- Rb₃TaTe₄ [I-43m, cubic], +3.6% biaxial (001) strain at constant perpendicular cell length: r2SCAN hole eff. mass (directional harmonic avg.) 0.945 m_e, energy relative to the unstrained structure 9.550 meV per atom, average in-plane stress (σ_xx + σ_yy)/2 (tensile > 0) 0.907 GPa
- MgAgInTe₃ [Cm, monoclinic]: TASK (remark: doubtful) hole eff. mass (directional harmonic avg.) 0.655 m_e
- Sr₂SiH₈ [C2/m, monoclinic]: optB88-vdW (remark: doubtful) hole eff. mass (directional harmonic avg.) 2.124 m_e
- ScNaV₂O₇ [C2, monoclinic]: r²SCAN-L (remark: doubtful) hole eff. mass (directional harmonic avg.) 3.668 m_e
- SiN2 [Pa-3], +2.4% uniaxial strain along [001]: mBEEF hole eff. mass (directional harmonic avg.) 0.707 m_e, energy relative to the unstrained structure 8.309 meV per atom, σ (uniaxial, tension positive) 15.61 GPa
- Cd₃Mg₂Te₅ [R3m, rhombohedral], +1.6% biaxial strain parallel to (0001): r2SCAN hole eff. mass (directional harmonic avg.) 0.319 m_e, energy relative to the unstrained structure 3.629 meV per atom, average in-plane stress (σ_xx + σ_yy)/2 (tensile > 0) 1.104 GPa
- CuAs₂O₆ [P-1, triclinic]: PBEsol (remark: doubtful) hole eff. mass (directional harmonic avg.) 2.932 m_e
- CO₂ (carbon dioxide) [P4₂/mnm, tetragonal], at 2 GPa: HSE06+D3 (remark: doubtful: two programs disagree under rVV10) hole eff. mass (directional harmonic avg.) 2.491 m_e
- Na₅BiO₅ [C2/m, monoclinic]: PBEsol (remark: doubtful) hole eff. mass (directional harmonic avg.) 4.333 m_e
- zircon-type scandium phosphate, +0.8% strain applied along the [100] axis: r2SCAN (remark: doubtful) hole eff. mass (directional harmonic avg.) 2.507 m_e
- Ba₃Ga₃Si₂SbO₁₄ [P321, trigonal]: TM (remark: doubtful) hole eff. mass (directional harmonic avg.) 8.879 m_e
- O3-sodium cobalt oxide [R-3m, rhombohedral]: LDA hole eff. mass (directional harmonic avg.) 4.263 m_e